crystal	space group	theory	result
Ba<sub>3</sub>AgBi<sub>6</sub>Se<sub>13</sub>	P2<sub>1</sub>/m, no. 11	r²SCAN+rVV10	minimum Bi–Se interatomic distance 2.71 Å; minimum Ag–Se interatomic distance 2.75 Å; minimum Ba–Se interatomic distance 3.29 Å
YRhGe	Pnma, no. 62	r2SCAN	minimum Rh–Ge interatomic distance 2.54 Å; minimum Y–Ge interatomic distance 2.99 Å
ZrFe<sub>4</sub>B<sub>4</sub>	P4<sub>2</sub>/nmc, no. 137	r2SCAN	NN B–B separation 1.74 Å; minimum Fe–B interatomic distance 2.02 Å; minimum Zr–Fe interatomic distance 2.76 Å
C<sub>12</sub>H<sub>12</sub>CdN<sub>10</sub>O<sub>2</sub>	P2<sub>1</sub>/c, no. 14	r²SCAN+rVV10	minimum O–H interatomic distance 0.99 Å; minimum C–H interatomic distance 1.08 Å; NN N–N separation 1.31 Å; minimum C–N interatomic distance 1.34 Å; NN C–C separation 1.38 Å; minimum Cd–O interatomic distance 2.32 Å
Ca3ZnIn12	P4/mmm	r2SCAN	NN In–In separation 3.14 Å; minimum Zn–In interatomic distance 3.14 Å; minimum Ca–In interatomic distance 3.29 Å
La6RhGe2S14	P1	r2SCAN	minimum Ge–S interatomic distance 2.18 Å; minimum Rh–S interatomic distance 2.46 Å; minimum La–S interatomic distance 2.81 Å
RuPt	R-3m, no. 166	r2SCAN	NN Ru–Ru separation 2.57 Å; NN Pt–Pt separation 2.72 Å
Ti<sub>8</sub>CoNi<sub>3</sub>	P4/mmm, no. 123	r2SCAN	minimum Ti–Co interatomic distance 2.59 Å; minimum Ti–Ni interatomic distance 2.60 Å
CeAuSiH	P-3m1	r2SCAN	minimum Si–H interatomic distance 1.68 Å; minimum Au–Si interatomic distance 2.49 Å; minimum Ce–H interatomic distance 2.53 Å; minimum Ce–Au interatomic distance 3.18 Å
MnZr<sub>2</sub>TaO<sub>8</sub>	C2/m, no. 12	r²SCAN+U	minimum Ta–O interatomic distance 1.95 Å; minimum Mn–O interatomic distance 1.96 Å; minimum Zr–O interatomic distance 2.05 Å
La<sub>4</sub>MgPd	F-43m, no. 216	r2SCAN	minimum La–Pd interatomic distance 2.99 Å; NN Mg–Mg separation 3.21 Å; minimum La–Mg interatomic distance 3.54 Å
CaNi3AgB	P6/mmm	r2SCAN	minimum Ni–B interatomic distance 1.99 Å; minimum Ni–Ag interatomic distance 2.67 Å; minimum Ca–Ni interatomic distance 2.89 Å; minimum Ca–Ag interatomic distance 2.97 Å
CuScTeO<sub>6</sub>	P4<sub>2</sub>nm, no. 102	r2SCAN	minimum Te–O interatomic distance 1.93 Å; minimum Cu–O interatomic distance 2.00 Å; minimum Sc–O interatomic distance 2.05 Å
RuPd<sub>2</sub>Al<sub>3</sub>	P4/mmm, no. 123	r2SCAN	minimum Ru–Al interatomic distance 2.57 Å; minimum Pd–Al interatomic distance 2.61 Å
LiCuVO4	Imma	r²SCAN+U	minimum V–O interatomic distance 1.67 Å; minimum Cu–O interatomic distance 1.97 Å; minimum Li–O interatomic distance 2.08 Å
Ba2Sr2Cu	P4/mmm	r2SCAN	minimum Sr–Cu interatomic distance 3.14 Å; minimum Ba–Cu interatomic distance 3.19 Å; NN Ba–Ba separation 4.44 Å
TaRh3	R-3m	r2SCAN	minimum Ta–Rh interatomic distance 2.69 Å; NN Rh–Rh separation 2.70 Å
Sc3Zr2Al	Cmmm	r2SCAN	NN Sc–Sc separation 3.10 Å; minimum Zr–Al interatomic distance 3.11 Å
Nb6MoPt	I4/mmm	r2SCAN	NN Nb–Nb separation 2.81 Å; minimum Nb–Mo interatomic distance 2.82 Å; minimum Nb–Pt interatomic distance 2.82 Å
Rb2CuFeCl6	Fm-3m	r²SCAN+U	minimum Fe–Cl interatomic distance 2.43 Å; minimum Cu–Cl interatomic distance 2.50 Å; minimum Rb–Cl interatomic distance 3.49 Å
Fe3Ni4Pd	Pmma	r2SCAN	NN Ni–Ni separation 2.47 Å; minimum Fe–Ni interatomic distance 2.49 Å; minimum Ni–Pd interatomic distance 2.55 Å
Hf2Ga2Al	C2/m	r2SCAN	minimum Ga–Al interatomic distance 2.47 Å; NN Ga–Ga separation 2.47 Å; minimum Hf–Ga interatomic distance 2.79 Å
Mg<sub>2</sub>Cu<sub>3</sub>Ge	R-3m, no. 166	r2SCAN	minimum Cu–Ge interatomic distance 2.47 Å; minimum Mg–Cu interatomic distance 2.90 Å
Y<sub>3</sub>Sc<sub>4</sub>Rh<sub>4</sub>	Immm, no. 71	r2SCAN	minimum Sc–Rh interatomic distance 2.62 Å; minimum Y–Rh interatomic distance 3.01 Å